DFT results

Compound  Symmetry  Theory  Result
Zn4Cu4Zr3  C2/m  r2SCAN  states at the Fermi level per eV per atom of its element (Zr 4d) 1.49; states at the Fermi level per eV per atom of its element (Cu 3d) 0.14; states at the Fermi level per eV per atom of its element (Zn 3d) 0.020
MoZr3  Imm2  r2SCAN  states at the Fermi level per eV per atom of its element (Zr 4d) 0.70; states at the Fermi level per eV per atom of its element (Mo 4d) 0.70
Al2CuFe  P4/mmm  r2SCAN  states at the Fermi level per eV per atom of its element (Fe 3d) 0.46; states at the Fermi level per eV per atom of its element (Cu 3d) 0.070; states at the Fermi level per eV per atom of its element (Al 3p) 0.15
RhHfP  Pnma  r2SCAN  states at the Fermi level per eV per atom of its element (Hf 5d) 0.079; states at the Fermi level per eV per atom of its element (Rh 4d) 0.082; states at the Fermi level per eV per atom of its element (P 3p) 0.024
ZnPd6Sb2  P-62m  r2SCAN  states at the Fermi level per eV per atom of its element (Pd 4d) 0.19; states at the Fermi level per eV per atom of its element (Zn 3d) 0.005; states at the Fermi level per eV per atom of its element (Sb 5s) 0.071; states at the Fermi level per eV per atom of its element (Sb 5p) 0.41
Sr2Au4ZnGe3  P-4m2  r2SCAN  states at the Fermi level per eV per atom of its element (Sr 4d) 0.54; states at the Fermi level per eV per atom of its element (Au 5d) 0.12; states at the Fermi level per eV per atom of its element (Zn 3d) 0.006; states at the Fermi level per eV per atom of its element (Ge 4s) 0.056; states at the Fermi level per eV per atom of its element (Ge 4p) 0.52
Pt3CoFe2  Cmmm  r2SCAN  states at the Fermi level per eV per atom of its element (Fe 3d) 0.67; states at the Fermi level per eV per atom of its element (Co 3d) 1.15; states at the Fermi level per eV per atom of its element (Pt 5d) 0.25
SnV4Te8  F-43m  r2SCAN+rVV10  states at the Fermi level per eV per atom of its element (Sn 5s) 0.082; states at the Fermi level per eV per atom of its element (Sn 5p) 0.10; states at the Fermi level per eV per atom of its element (V 3d) 0.95; states at the Fermi level per eV per atom of its element (Te 5s) 0.009; states at the Fermi level per eV per atom of its element (Te 5p) 0.11
Zr2MgY  P4mm  r2SCAN  states at the Fermi level per eV per atom of its element (Y 4d) 1.24; states at the Fermi level per eV per atom of its element (Zr 4d) 1.00
YRhIn2  Cmcm  r2SCAN  states at the Fermi level per eV per atom of its element (Y 4d) 0.70; states at the Fermi level per eV per atom of its element (Rh 4d) 0.38; states at the Fermi level per eV per atom of its element (In 5s) 0.051; states at the Fermi level per eV per atom of its element (In 5p) 0.42
PtTaTe5  Cmcm  r2SCAN+rVV10  states at the Fermi level per eV per atom of its element (Pt 5d) 0.098; states at the Fermi level per eV per atom of its element (Ta 5d) 0.16; states at the Fermi level per eV per atom of its element (Te 5s) 0.008; states at the Fermi level per eV per atom of its element (Te 5p) 0.21
ZrHfSi2  Amm2  r2SCAN  states at the Fermi level per eV per atom of its element (Hf 5d) 0.34; states at the Fermi level per eV per atom of its element (Zr 4d) 0.39; states at the Fermi level per eV per atom of its element (Si 3p) 0.058